Simulation summary

* bare AlN(10-10), ordered monolayer of the carboxylic acid C19H38O2 (R-COOH → RCOO* + H*, R = octadecyl, H* on a surface anion), 2.59 molecules per nm², 2 per cell: rev-vdW-DF2 (remark: not checked against measurements) SAM formation energy per molecule vs the unfunctionalized surface and gas-phase precursor (negative if exothermic) -5.86 eV, grafting energy per unit area from the vapour onto the ungrafted surface (negative = favourable) -15.2 eV/nm²
* intergranular tantalum diffusion along the Σ3(112)[1-10] symmetrical tilt boundary in fcc rhodium: RPBE (remark: the same calculation in r2SCAN missed its lab check) Em(Ta_Rh–V_Rh) along [1-10] 1.13 eV, Em(Ta_Rh–V_Rh) along [11-1] 1.27 eV, Ta interstitial/interstitialcy migration energy, [1-10] direction 0.70 eV, Ta interstitial/interstitialcy migration energy, [11-1] direction 0.74 eV
* bare NiSi(010), in the setting Pnma, whose b is the shortest axis, C atom (bonded to 3 H and C; one of 6 alike) of intact adsorbed W(NtBu)2(NMe2)2, coverage 0.44 per nm²: r2SCAN ΔSCF on r2SCAN+rVV10 geometries (remark: not checked against measurements; the thin slab distorts; the surface is metastable, as it has a lower form; partly dissociated, with a bond stretched by over 18%; a charge-transfer final state, so the main line may lie higher) core-level C 1s binding-energy shift (relative to C bonded to 3 H and C in gaseous W(NtBu)2(NMe2)2, after adding the adsorbate-free surface's work function) 0.00 eV, final-state (screening) part of the C 1s shift (relative to C bonded to 3 H and C in gaseous W(NtBu)2(NMe2)2, after adding the adsorbate-free surface's work function) -1.35 eV
* (0001) face of ruthenium with 25% of its hcp hollows filled by oxygen in a 2×2 superstructure, N atom (bonded to H, C and Si; donating an H bond to O; one of 2 alike) of intact adsorbed SiH2(NHtBu)2, at a coverage of 0.57/nm²: r2SCAN ΔSCF on r2SCAN+rVV10 geometries (remark: its lab check passed, but had no case like this; at best metastable, as a reacted form is lower) BE(N 1s) relative to the Fermi edge with single-line experimental calibration 397.80 eV
* amorphous In-Ga-Zn-O (In:Ga:Zn = 1:3:6), Zn atom (bonded to 4 O; 3.82 Å from the defect) at an O vacancy with one H 4.2 Å away (charge -1; as H on metal; the missing O was bonded to 1 Ga and 3 Zn; the metals nearest to the vacant site are Zn at 1.4 Å, Zn at 1.4 Å, Zn at 1.6 Å, Zn at 3.4 Å and Zn at 3.4 Å): DFT-r2SCAN (remark: not checked against measurements; a learned potential made the glass; metals trap two of the electrons, and in HSE06 such forms are almost never as stable as charge +1; without the cell's charged background, about 0.2 eV higher per unit of positive charge; with the core hole its sign may differ) ΔEB(Zn 1s, initial state) with respect to the pristine-film Zn average -0.08 eV, change in the atom's initial-state Zn 1s binding energy on introducing the defect -0.01 eV
* Zn interstitial near the amorphous HfO2/amorphous In3GaZn2O8 interface, 2.7 Å into the amorphous In3GaZn2O8 from interface 2, bonded to 4 O at charge +2, Fermi level at the VBM of amorphous In3GaZn2O8, against hcp Zn: HISS (remark: one site in one model; a hybrid's energy for a metal is a doubtful reference; not checked against measurements) formation energy, charge state +2 -6.07 eV
* reactant complex of the gas-phase reaction MoO2Br2 + Si(OH)3(Si(OH)3) → MoO2(Si(OH)3)Br + SiBr(OH)3, singlet; second reactant: a molecular model of an oxygen vacancy, which is an Si-Si bond; surface modeled: silica: PBE0-D3(BJ)//ωB97X-D3(BJ) (remark: not checked against measurements) enthalpy at 298 K with respect to the infinitely separated reactants -66.0 kJ mol⁻¹
* initially bare Pd(111), after adsorbing 5.1 O per nm², reaction H2O(g) → O(surface) + H2(g), 0.79 nm² cell: RPBE//r2SCAN+rVV10 (remark: r2SCAN+rVV10 missed its lab check; a rebuilt layer, which a real surface needn't reach; its electronic state is in doubt; r2SCAN+rVV10's magnetism here may be an artefact) mean reaction energy between zero coverage and this coverage 1.61 eV
* hydroxylated (-111) surface of monoclinic ZrO2 with 4.5 bridging OH groups per nm², surface Zr atom (bonded to 6 O and H; 1.6 Å below the adsorbate-free surface's top heavy atom) beside intact adsorbed SiHMe3, at a coverage of 0.75/nm²: PBEsol ΔSCF on r2SCAN+rVV10 geometries (remark: its lab check passed, but had no case like this; less sure for a transition metal in a compound) Zr 3d5/2 relative binding energy (substrate line set to zero) -0.25 eV
* freestanding (100)-oriented ZrO2 thin film 6 cation layers thick, cut from the ferroelectric orthorhombic Pca2_1 phase, polar axis c, 1×2 cell, bare, doped with 1 Y for Zr and 1 interstitial H per 51 Å² cell, dopants in the middle layers: r2SCAN+rVV10 (remark: not checked against measurements; the doped film is only metastable) mean CN_eff(Y) 6.7, average Y bond length 2.270 Å, average Bader effective charge of Y 2.25 e, smallest Y-to-H distance r_min 2.78 Å, bond-vector change averaged over bonds far from the dopants 0.04 Å
* dicobalt hexacarbonyl tert-butylacetylene adsorbed on fluorinated bixbyite In2O3(111), with 3.4 bridging F per nm², undissociated, 0.56 molecules/nm²: r2SCAN+rVV10 (remark: not checked against measurements) adsorption energy, defined as E(adsorbate/surface) − E(surface) − E(free adsorbate) -1.14 eV
* GaN(0001) with an overlayer of Al2O3, N atom (bonded to 1 N at 1.52 Å and 3 Ga at 2.02 to 2.10 Å; 1.6 Å from the defect's centre; 6.4 Å into the GaN from the interface at the N face (000-1) of GaN) at a Ga vacancy (charge +3; 6.1 Å into the GaN from the interface at the Ga face (0001) of GaN) in a stack: HSE06 ΔSCF (remark: atoms' shifts narrowly missed their lab check; one small model of the interface; the glass has partly ordered; atoms move off their sites) N 1s CLS vs. the same atom with the defect absent 2.16 eV
* beta-Ga2O3, lithium substituting for gallium next to fluorine substituting for oxygen, charge 0, spin 1/2, on the Ga site with 4 O at a mean 1.84 Å and the O site with 3 Ga at a mean 1.91 Å, about C1 symmetry, nucleus: Ga with 4 O at 1.82 to 1.86 Å, 3.31 Å from the atom with the most spin: DFT-HSE06 ⁶⁹Ga quadrupolar coupling constant CQ 16.4 MHz, asymmetry parameter η 0.63, Voronoi spin population of the atom -0.002 electrons, s contribution to the site's PAW-sphere spin magnetisation -0.001 electrons, p-orbital spin population in the atom's PAW sphere -0.001 electrons, d contribution to the site's PAW-sphere spin magnetisation 0.001 electrons
* gaseous MoBr3, name: molybdenum tribromide: G0W0@ωB97X-D3(BJ)//ωB97X-D3(BJ) (remark: not checked against measurements) EB of occupied level 7 (numbered from the HOMO, degenerate levels grouped) 12.6 eV, EB of occupied level 8 (numbered from the HOMO, degenerate levels grouped) 12.9 eV, EB of occupied level 9 (numbered from the HOMO, degenerate levels grouped) 13.0 eV, EB of occupied level 10 (numbered from the HOMO, degenerate levels grouped) 13.2 eV, EB of occupied level 11 (numbered from the HOMO, degenerate levels grouped) 24.2 eV
* LuCu2 [Imma, no. 74]: RPBE (remark: not checked against measurements) specific Sharvin conductance, (001) plane 0.521 ×10¹⁵ S/m², specific Sharvin conductance, (100) plane 0.750 ×10¹⁵ S/m², specific Sharvin conductance, (010) plane 0.485 ×10¹⁵ S/m², specific Sharvin conductance, (110) plane 0.730 ×10¹⁵ S/m², specific Sharvin conductance, (101) plane 0.706 ×10¹⁵ S/m², specific Sharvin conductance, (011) plane 0.510 ×10¹⁵ S/m²
* reaction Sc(CH3NCH2)* → Sc* + CH3NCH2* on Sc/Si-terminated ScSi(010) (axes c < a < b): r2SCAN+rVV10//rev-vdW-DF2 (remark: the same calculation in rev-vdW-DF2 missed its lab check) activation energy from the adsorbed reactant 2.03 eV
* amorphous oxide of In and Ga in the atomic ratio 1:5, Ga atom (bonded to 5 O; 2.47 Å from the defect) at interstitial H (charge -1; as a hydroxyl; nearest metals Ga at 2.4 Å, Ga at 2.5 Å, Ga at 2.5 Å, Ga at 2.7 Å and Ga at 2.8 Å): DFT-r2SCAN (remark: not checked against measurements; a learned potential made the glass; metals trap two of the electrons, and in HSE06 such forms are almost never as stable as charge +1; without the cell's charged background, about 0.2 eV higher per unit of positive charge; with the core hole its sign may differ) ΔEB(Ga 1s, initial state) with respect to the pristine-film Ga average -0.08 eV, change in the atom's initial-state Ga 1s binding energy on introducing the defect 0.23 eV
* fluorinated rutile SnO2(110) surface with F coverage of 9.3 nm⁻², reaction Sn* + 4 F* + 2 CH3SH(g) → Sn vacancy + SnF2(SCH3)2(g) + 2 HF(g) at a top Sn atom (originally bonded to 5 O and 1 F), surface unit cell of 1.29 nm²: RPBE//r2SCAN+rVV10 (remark: r2SCAN+rVV10 missed its lab check on which materials etch; sensitive to the slab's thickness) overall ΔE per removed atom 2.22 eV
* RuAl [Pm-3m, no. 221], freestanding [111]-oriented nanowire, 0.44 nm in diameter,, wire stoichiometry Al3Ru3, 6 atoms in the 1D unit cell: RPBE on rescaled r2SCAN geometries N(EF) 0.836 states/(eV atom)
* amorphous In-Ga-Zn-O (In:Ga:Zn = 3:1:1), O atom (bonded to 3 In and 1 Zn at 1.96 to 2.30 Å), quenched structure 8, no defects: DFT-r2SCAN (remark: such values missed their lab check; a learned potential made the glass) ¹⁷O NMR quadrupolar coupling parameter C_Q 1.69 MHz, electric field gradient asymmetry parameter 0.65
* host O atom near the a-Al2O3/SnO(001) interface, 3.8 Å into the amorphous Al2O3 from interface 1, total charge +1, reaction: O-H → H on another O, sought towards the channel's middle: r2SCAN+rVV10 + transition-state theory with a kT/h prefactor (remark: one path at one site in one model; not checked against measurements) zero-point-corrected log10 of the reverse reaction rate in s⁻¹ at 125 °C -11.9, zero-point-corrected log10 of the reverse reaction rate in s⁻¹ at 400 °C -1.5
* monoclinic ZrO2 (P21/c) alloyed with Ge and Ti at 3.12% and 3.12% of the metal sites, respectively, fully relaxed Zr30GeTiO64 supercell, one special quasi-random structure: r2SCAN+rVV10 average bond length of Ge 1.927 Å, average bond length of Ti 1.988 Å
* atomic I adsorbed on Si-terminated C54-TiSi2(111) precovered with 10.3 Cl per nm², 1.36 nm² surface supercell: rev-vdW-DF2 (remark: the surface itself rearranges; the layer rearranges into a higher form than its reference, and a lower one may exist; an adsorbed state may be short-lived; the layer has a lower arrangement that the search missed; may include a further rebuilding of the surface) closest I(ads)–Si(surf) contact 2.50 Å
* clean Ni(111), reaction Ti(NMe2)4 → Ti(NMe2)3* + NMe2* (dissociative adsorption), surface cell area 0.83 nm²: RPBE//r2SCAN+rVV10 (remark: r2SCAN+rVV10 missed its lab check on barriers; crowded by its periodic images) activation barrier from the adsorbed state 0.43 eV, TS energy vs. separated reactants 1.82 eV, reverse activation barrier Ea(rev) 0.36 eV, overall reaction barrier, maximum energy rise from any state to a subsequent state 1.82 eV